r2SCAN meta-GGA gives KBa3Cu8S8 (space group #12) a ρ_calc of 5.30 g/cm³, a signed distance to the hull of all other phases (positive above) of 8 meV per atom, a cohesion energy of 4.11 eV/atom and a D(EF) of 0.47 per eV per atom. r²SCAN+U gives Na2Ni7O14 (space group #2) a ρ_calc of 4.21 g/cm³ and a signed distance to the hull of all other phases (positive above) of 50 meV per atom. r²SCAN+U gives GdBi22Cu8ScO48 (space group #5) a ρ_calc of 8.47 g/cm³ and a signed distance to the hull of all other phases (positive above) of 82 meV per atom. r²SCAN+rVV10 predicts that ScRu2Sb (space group Fm-3m) has a ρ_calc of 9.66 g/cm³, a signed distance to the hull of all other phases (positive above) of -104 meV per atom and a cohesion energy of 5.75 eV/atom. r2SCAN meta-GGA predicts that Ta7N9 (space group #150) has a ρ_calc of 12.88 g/cm³, a cohesion energy of 7.43 eV/atom and a D(EF) of 0.18 per eV per atom. r2SCAN meta-GGA gives In14Ge6SeS28 (space group #2) a ρ_calc of 4.43 g/cm³, a signed distance to the hull of all other phases (positive above) of 118 meV per atom and a cohesion energy of 3.43 eV/atom. optB86b-vdW predicts that dibarium nitride (space group #186) has a ρ_calc of 4.73 g/cm³, a signed distance to the hull of all other phases (positive above) of -15 meV per atom and a D(EF) of 0.83 per eV per atom. r2SCAN meta-GGA gives Hf2GaAl (space group #38) a ρ_calc of 10.19 g/cm³, a signed distance to the hull of all other phases (positive above) of 34 meV per atom, a cohesion energy of 5.29 eV/atom and a D(EF) of 0.51 per eV per atom. When NiTe2O5 (Pnma) is measured, the density is 5.71 g/cm³ (single crystal). r²SCAN+U gives NiTe2O5 (space group #60) a ρ_calc of 5.68 g/cm³ and a signed distance to the hull of all other phases (positive above) of 24 meV per atom. r2SCAN meta-GGA predicts that Y4MgSi3 (space group #140) has a ρ_calc of 4.16 g/cm³, a signed distance to the hull of all other phases (positive above) of 23 meV per atom, a cohesion energy of 4.76 eV/atom and a D(EF) of 0.64 per eV per atom. In experiments on Na4SnSe4 (tetragonal), the density is 3.607 g/cm³ (single crystal, calculated from X-ray cell). r²SCAN+rVV10 predicts that Na4SnSe4 (space group #114) has a ρ_calc of 3.70 g/cm³, a signed distance to the hull of all other phases (positive above) of -32 meV per atom and a cohesion energy of 3.17 eV/atom. r2SCAN meta-GGA predicts that Y2Mg7 (space group #160) has a ρ_calc of 2.51 g/cm³, a signed distance to the hull of all other phases (positive above) of 91 meV per atom and a D(EF) of 0.76 per eV per atom. r2SCAN meta-GGA predicts that MgPtCd (space group #216) has a ρ_calc of 8.78 g/cm³, a cohesion energy of 3.31 eV/atom and a D(EF) of 0.295 per eV per atom. r²SCAN+rVV10 gives CaY2HfTe6 (space group #12) a ρ_calc of 5.79 g/cm³, a signed distance to the hull of all other phases (positive above) of 43 meV per atom and a cohesion energy of 4.74 eV/atom. r2SCAN meta-GGA predicts that Ba2Ca13Pt6In3 (space group #12) has a ρ_calc of 5.48 g/cm³, a signed distance to the hull of all other phases (positive above) of 19 meV per atom, a cohesion energy of 3.78 eV/atom and a D(EF) of 0.36 per eV per atom. r²SCAN+rVV10 gives InTaS2 (space group #187) a ρ_calc of 7.50 g/cm³, a signed distance to the hull of all other phases (positive above) of 37 meV per atom, a cohesion energy of 5.27 eV/atom and a D(EF) of 0.33 per eV per atom. r2SCAN meta-GGA gives Ni4Pd2In2N (space group #123) a ρ_calc of 9.83 g/cm³, a signed distance to the hull of all other phases (positive above) of 52 meV per atom, a cohesion energy of 4.26 eV/atom and a D(EF) of 0.47 per eV per atom. In the lab, WB2 (hexagonal) shows a density of 12.75 g/cm³. r2SCAN meta-GGA gives ReB2-type WB2 (space group P63/mmc) a ρ_calc of 11.94 g/cm³, a cohesion energy of 7.14 eV/atom and a D(EF) of 0.107 per eV per atom. GGA-PBEsol predicts that NaLa2Th2Os (space group #164) has a ρ_calc of 7.98 g/cm³, a signed distance to the hull of all other phases (positive above) of 206 meV per atom and a D(EF) of 1.26 per eV per atom. r2SCAN meta-GGA gives TaCoSi (space group #216) a ρ_calc of 10.18 g/cm³ and a cohesion energy of 6.40 eV/atom. r2SCAN meta-GGA gives Ti2MoReRh2C3 (space group #160) a ρ_calc of 9.86 g/cm³, a signed distance to the hull of all other phases (positive above) of 117 meV per atom, a cohesion energy of 6.71 eV/atom and a D(EF) of 0.43 per eV per atom. r2SCAN meta-GGA predicts that Ca2WH6 (space group #166) has a ρ_calc of 4.36 g/cm³, a signed distance to the hull of all other phases (positive above) of 123 meV per atom and a cohesion energy of 3.23 eV/atom. r²SCAN+rVV10 gives SbP8 (space group #2) a ρ_calc of 3.16 g/cm³, a signed distance to the hull of all other phases (positive above) of 13 meV per atom and a cohesion energy of 3.45 eV/atom. r²SCAN+U gives TiVO3 (space group #148) a ρ_calc of 4.65 g/cm³ and a signed distance to the hull of all other phases (positive above) of -29 meV per atom.